the bismuth molybdenum sulfide BiMoS3 (P3) (without spin polarization) was studied in r2SCAN+rVV10, where its volume per atom equals 23.4 A^3/atom.
Mo3BN5 (P1) was studied in r2SCAN meta-GGA, where its volume per atom equals 11.4 A^3/atom.
Ga7B3 (C2/m) was studied in r2SCAN meta-GGA, where its volume per atom equals 16.7 A^3/atom.
Within r2SCAN+rVV10, the scandium gold phosphide Sc2Au3P4 (P-1) is found to have a volume per atom of 19.5 A^3/atom.
GeRu2O7 (C2/c) was studied in r2SCAN+rVV10, where its volume per atom equals 10.1 A^3/atom.
Within r2SCAN+rVV10, Ba3Sb2 (tribarium diantimonide) (I-42d) is found to have a volume per atom of 43.4 A^3/atom.
Within HSE06 hybrid DFT, Mn2SiO6 (Pbcn) is found to have a volume per atom of 8.5 A^3/atom.
Within r2SCAN+U, the scandium tin oxide Sc2SnO5 (Pnma) (without spin polarization) is found to have a volume per atom of 13.1 A^3/atom.
the gallium germanide Ga2Ge7 (Pmna) was studied in r2SCAN meta-GGA, where its volume per atom equals 22.3 A^3/atom.
Within r2SCAN meta-GGA, the silver iridium tungsten oxide Ag2IrWO6 (P-1) is found to have a volume per atom of 13.6 A^3/atom.
Zr2SiN4 (Pnma) was studied in r2SCAN meta-GGA, where its volume per atom equals 12.2 A^3/atom.
Within r2SCAN+rVV10, Bi3NbO3 (P-1) (no spin) is found to have a volume per atom of 22.0 A^3/atom.